crystal & space group & case & theory & remark & result \\
\hline
H/GaN(0001) & - & reaction H* + H* → H2(g) (recombinative desorption) at two neighbouring top atoms (Sc-H and Ga-H), 75% H coverage of the top-layer atoms, lateral cell area 1.05 nm² & ωB97M-V//r²SCAN+rVV10 & not checked against measurements & energy change of reaction, final state = separated products 1.35 eV; E$_{rxn}$, adsorbed final state, no desorption 1.07 eV; energy of desorption of the gaseous product 0.28 eV \\
the gas-phase reaction Ru(CO)5 → Ru(CO)4 + CO & - & - & ωB97M-V//PBE0-D3(BJ) & this method missed its lab check & enthalpy change for the reaction at 298 K 125.8 kJ/mol \\
the gas-phase dissociative electron attachment e⁻ + S3 → S2 + S⁻ & - & parent molecule: trisulfur & PBE0-D3(BJ)//ωB97X-D3(BJ) & not checked against measurements & 0 K thermochemical limit for the reaction 0.50 eV \\
interstitial O in amorphous In-Ga-Zn oxide (In:Ga:Zn = 1:1:2) & - & at a site where it rests at charge 0 as a peroxide ion, with O bonded to Ga at 2.14 Å, Zn at 2.16 Å, In at 2.22 Å, and O bonded to Ga at 1.91 Å, Zn at 2.10 Å, Zn at 2.11 Å & HSE06 (relaxed in HSE06) & a learned potential made the glass; not checked against measurements, and a related check on crystals missed; the RPA puts such levels lower in energy; one site in one model & (0/2−) level's depth below the conduction band minimum 0.89 eV \\
zinc-blende AlP & F-43m & interstitial B, in the growth that favours it most, with chemical potentials relative to the elements of -0.13 eV for B & r²SCAN with HSE06 band edges & a lower state may be missing; not checked against measurements & formation energy in the +2 charge state with the Fermi level at the valence band maximum 2.29 eV; formation energy in the +1 charge state with the Fermi level at the valence band maximum 2.97 eV; formation energy in the 0 charge state with the Fermi level at the valence band maximum 4.68 eV; formation energy in the -1 charge state with the Fermi level at the valence band maximum 6.84 eV; formation energy in the -2 charge state with the Fermi level at the valence band maximum 9.54 eV; defect formation enthalpy with the Fermi energy at midgap 4.11 eV \\
surface step CH$_2$CH(ads) → C$_2$H$_2$(ads) + H(ads) on CsCl-structured RuSi(110) with mixed Ru/Si termination & - & - & rev-vdW-DF2 & not checked against measurements & reaction energy relative to isolated adsorbed species, without coadsorbate interactions 0.51 eV \\
hydrogen-terminated silicon (111) with one Si-H bond per top-layer atom & - & etch step (*Si)3Si• + F2(g) → (*Si)3SiF + F(g) (the dangling bond taking F from F2), 1.15 nm² slab model & r²SCAN+rVV10 & its k-points omit Γ, so the gap may be too wide & vacuum-aligned HOMO level of the starting slab -5.06 eV; vacuum-aligned LUMO level of the starting slab -3.96 eV \\
K–Pd pair (neutral atoms, isolated) & - & lowest electronic state found, positive when Pd carries the partial positive charge & scalar-relativistic r²SCAN & - & dipole moment at R = 1.2 Å -2.32 D; dipole moment at R = 1.3 Å -3.11 D; dipole moment at R = 1.4 Å -3.84 D; dipole moment at R = 1.5 Å -4.44 D; dipole moment at R = 1.6 Å -4.92 D; dipole moment at R = 1.8 Å -5.52 D \\
SiF$_2$I(a) → SiF$_2$(a) + I(a) on the Si-terminated (111) face of CoSi$_2$ & - & - & RPBE//rev-vdW-DF2 & not checked against measurements & reaction energy relative to isolated adsorbed species, without coadsorbate interactions -0.22 eV \\
perovskite SrTiO$_3$ with 4 Sr replaced by La and 4 Ti by Sc in a supercell of 8 formula units & - & one quasi-random atomic arrangement, lattice vectors frozen at their stress-free values, symmetry P1, pseudo-cubic axes a, b, c from shortest to longest, one domain at 0 K & r²SCAN+rVV10 with PBEsol's Born charges and ε∞ & this method missed its lab check; the cell is polar, so this may be a frozen ferroelectric's response; omits the quantum motion that keeps real SrTiO3 non-polar & average static dielectric constant 51.3; static relative permittivity along the a axis 48.7; zero-frequency dielectric constant for E ∥ b 57.6; zero-frequency relative permittivity for E ∥ c 47.7 \\
formation of CHCHCHC* and adsorbed atomic carbon from CCHCHCHC* on ruthenium (0001) precovered with O at an areal density of 9.8 at./nm² & - & lateral cell area: 1.02 nm² & rev-vdW-DF2 & not checked against measurements & reaction energy relative to isolated adsorbed species, without coadsorbate interactions 1.53 eV \\
RuAl & Pm$\bar{3}$m, No. 221 & S bound to the Ru vacancy & r2SCAN & not checked against measurements & common logarithm of the vacancy content per matrix atom that puts half of the S in S–vacancy complexes at 100 °C -46.5; common logarithm of the vacancy content per matrix atom that puts half of the S in S–vacancy complexes at 400 °C -26.4; common logarithm of the vacancy content per matrix atom that puts half of the S in S–vacancy complexes at 800 °C -17.1 \\
m-HfO$_2$ (010) slab in vacuum (P21/c, 6 cation layers) & - & 26 Å² surface cell, 2 O swapped for NH on each of the top and bottom faces & LDA on r²SCAN+rVV10 geometries & not checked against measurements & surface energy per unit area (mean of both faces, relative to the crystal and free NH3 and H2O at 0 K) 2.85 J/m2; E$_{rel}$ w.r.t. bulk monoclinic P21/c, NH$_3$(g) and H$_2$O(g) at 0 K 780.2 meV per cation; substitution energy relative to the clean slab, per O replaced by NH, with NH$_3$ as reactant and H$_2$O as by-product (negative if exothermic) 0.916 eV \\
Sb–I pair (neutral atoms, isolated) & - & lowest electronic state found, unrestricted calculation & scalar-relativistic LDA & unlike r2SCAN's & 2M_S at R = 0.7 Å 2 \\
wurtzite AlN & P6$_3$mc, No. 186 & B$_{\mathrm{Al}}$-H$_{\mathrm{i}}$, defect charge +1, Cs point symmetry & r2SCAN & - & H-N bond distance at the defect site 1.011 Å; H···A distance (A = nearest acceptor faced by the defect H, here N) 2.351 Å; interatomic distance d_B–N from the defect B, averaged over 3 adjacent N atoms 1.529 Å; total spin moment m$_{spin}$ 0 μB \\
bare TiN(100) surface & - & inhibitor layer of isopropanol (bound by iPrOH → C3H7O* + ½ H2), slab cell with a surface area of 1.78 nm² & rev-vdW-DF2//r²SCAN+rVV10 & r2SCAN+rVV10 missed its lab check on layers' densities and losses; its electronic state is in doubt & reaction energy per molecule for raising the grafting density from 3.4 to 3.9 nm⁻² -1.37 eV; reaction energy per molecule for raising the grafting density from 3.9 to 4.5 nm⁻² -1.22 eV; reaction energy per molecule for raising the grafting density from 4.5 to 5 nm⁻² -0.90 eV; reaction energy per molecule for raising the grafting density from 5 to 5.6 nm⁻² 0.35 eV \\
reaction Cu(P(CH3)3)(acac)* + H* → Cu(P(CH3)3)* + Hacac* on Al-terminated θ-CuAl2(001) & - & Hacac: acetylacetone (enol), acac: acetylacetonate & r²SCAN+rVV10//rev-vdW-DF2 & the same calculation in rev-vdW-DF2 missed its lab check; a bond is so stretched that an adsorbate may be little more than its pieces; the barrier may be far too high, as the path may not begin at the reactant's lowest pose; probably too high; only an estimate, as no saddle converged & E$_{TS}$ − E$_{IS}$, with the reactants adsorbed separately as the initial state 1.81 eV \\
excess Na atom in non-crystalline Y$_2$O$_3$ & - & q = +1, ensemble mean over amorphous models, lowest-energy site in each & r2SCAN & a learned potential made the glass & Na Bader charge 0.85 e; total magnetization 0 μB \\
bare C54-TiSi2(001) & - & reaction [CH3O]* + Ru(tmm)(CO)3 → [CH3O]Ru(tmm)(CO)2* + CO (Ru(tmm)(CO)3 = tricarbonyl(trimethylenemethane)ruthenium) at a full inhibitor layer of trimethoxy(propyl)silane (bound by Si(nPr)(OMe)3 → SiC5H13O2* + CH3O*; 1.3 per nm²), 1.57 nm² cell, gas at 10 Pa & transition-state theory on r²SCAN+rVV10 & not checked against measurements; a higher saddle may lie on the way; a spectator ligand has slipped on or left its metal; an unconfirmed saddle; other bonds change too; the by-product is still bonded; the separated products may be too high; the slab has a lower form; with estimated vibrations & log10 of the net turnover frequency in s⁻¹ at 150 °C, neglecting competing reactions -13.6; log10 of the net turnover frequency in s⁻¹ at 250 °C, neglecting competing reactions -10.9; log10 of the net turnover frequency in s⁻¹ at 350 °C, neglecting competing reactions -9.1 \\
bulk ZrF4 & C2/c & etch reaction ZrF4(s) + 4 CH3OH(g) → Zr(OCH3)4(g) + 4 HF(g) & HSE06-D3(BJ)//r²SCAN+rVV10 & only r2SCAN+rVV10 has a lab check's verdict & overall ΔE per removed atom 4.02 eV \\
C & Fd$\bar{3}$m, No. 227 & B$_{\mathrm{C}}$-V$_{\mathrm{C}}$, charge -1, spin 1, about C3v symmetry, nucleus: C with 4 C at 1.54 to 1.56 Å, 2.46 Å from the atom with the most spin, mean of 3 alike & HSE06 & - & isotropic ¹³C hyperfine coupling constant 13.3 MHz; anisotropic ¹³C HFC A$_{aniso}$ (A∥ = A$_{iso}$ + 2A_aniso) 1.89 MHz; atomic spin population (Voronoi partitioning) 0.028 electrons; spin-up minus spin-down s occupation in the atom's PAW sphere 0.004 electrons; p-orbital spin population in the atom's PAW sphere 0.018 electrons \\
InP (F-43m) with Cd on 3.7% of the In sites (7.3×10²⁰ cm⁻³) & - & periodic array of neutral dopants, at the undoped r2SCAN+rVV10 lattice, no spin-orbit coupling & r2SCAN & the same calculation in HSE06 missed its lab check & optical band gap widening of the undoped host with the same number of holes in the rigid-band model 0.359 eV; optical effective mass m*$_{opt}$ (undoped host, rigid bands, same hole concentration) 0.517 m_e; unscreened plasmon energy of the undoped host at matched hole density in the rigid-band approximation (RBA) 1.39 eV \\
Zn+Si co-substituted GaN in the zinc blende structure (cation site fractions: Zn 4.17%, Si 4.17%) & - & 0 GPa, Ga$_{44}$Zn$_2$Si$_2$N$_{48}$ quasirandom supercell, single configuration & r²SCAN+rVV10 & not checked against measurements & a 4.479 Å \\
V_O + 2 N (replacing 2 O beside the vacancy) near the a-InGaZnO$_4$/a-SiO$_2$ interface (model no. 2) & - & a-SiO$_2$ side of interface 1, d = 0.4 Å & HSE06 & one site in one model; this method missed its lab check & A$_{iso}$(14N) of the atom with the highest spin population, q = +1 24.5 MHz \\
acid dissociation C$_4$H$_{14}$N$_3$⁺ ⇌ C$_4$H$_{13}$N$_3$ + H⁺ in water & - & ligand, in any protonation state: diethylenetriamine & r²SCAN-D4/SMD//B3LYP-D4 with no outer waters and a literature proton hydration energy & the same calculation in ωB97M-V/SMD missed its lab check; the method's mean absolute error on like measurements is 3.4 log units & acid dissociation exponent at 25 °C 11.7 \\
the gas-phase reaction Ti(NiPr2)(OMe)3 → TiH(OMe)3 + iPrN=CMe2 & - & - & CCSD(T)//PBE0-D3(BJ) & not checked against measurements & ΔH(298 K) of reaction 172.1 kJ/mol \\
Si$_3$H$_8$(a) → SiH$_3$SiH$_2$SiH$_2$(a) + H(a) on Si-terminated t-MoSi$_2$(112) predosed to a coverage of 12.1 O atoms/nm² & - & lateral cell area: 1.24 nm² & optB88-vdW//rev-vdW-DF2 & the same calculation in rev-vdW-DF2 missed its lab check on clean surfaces' barriers; the surface itself rearranges; the layer has a lower arrangement that the search missed; may include a further rebuilding of the surface; the saddle is mainly another motion than the bond's breaking & activation energy (E$_a$) relative to the adsorbed reactant state 0.91 eV; E$_a$,rev (from separately adsorbed products) 1.03 eV \\
SiCl adlayer on the Si-terminated TiSi(210) surface (b < c < a) & - & lateral cell area: 0.97 nm² & RPBE//rev-vdW-DF2 & not checked against measurements & ΔE$_f$ per adsorbate at θ = 1.0 nm⁻² (ref. SiH$_4$(g), HCl(g), H$_2$(g)) -0.53 eV; ΔE$_f$ per adsorbate at θ = 12.3 nm⁻² (ref. SiH$_4$(g), HCl(g), H$_2$(g)) 0.16 eV \\
Si–Si bond breaking by F⁻ attack on SiH$_2$(OH)-Si(OH)$_3$ in water (cluster model for Si) & - & 3 additional explicit water molecules, 1 M etchant, associative mechanism & DLPNO-CCSD(T)/CBS//B3LYP-D4 plus ωB97M-V/SMD solvation & this method missed its lab check; the vibrations don't confirm a saddle & G$_{rel}$ of the 1st TS (forming Si–F bond, 25 °C, zero at separated reactants) 42.0 kJ/mol \\
F_O in amorphous In-Ga-Zn-O (In:Ga:Zn = 10:1:1) & - & on a fourfold-coordinated O site with In neighbors at 2.09, 2.15, 2.26 and 2.42 Å in the defect-free host & DD-PBE0 & a learned potential made the glass; not checked against measurements; one site in one model & (+/−) level's depth below the conduction band minimum -1.01 eV \\
Si$_{0.5}$Ge$_{0.5}$(100)-2×1 with one H saturating the dangling bond of each dimer atom & - & etch step (*Ge)2SiH2 → the surface without it + SiH2(g) (SiH2 leaving; once the site has reacted with 1 H2), Si site, starting coordination 2 H (1.49, 1.49 Å) + 2 Ge (2.38, 2.38 Å), rupture of the 2.38 Å bond, lateral cell area 1.22 nm² & HSE06-D3(BJ)//r²SCAN+rVV10 with a ωB97M-V cluster correction & r2SCAN+rVV10 missed its lab check on barriers; no saddle was found; one random arrangement of the alloy & reaction barrier height 4.44 eV \\
CH3CH2CH2C adsorbed on Ir(211) & - & - & RPBE//rev-vdW-DF2 & the same calculation in rev-vdW-DF2 missed its lab check & formation energy (reference species: CH$_4$(g), H$_2$(g)) 3.05 eV \\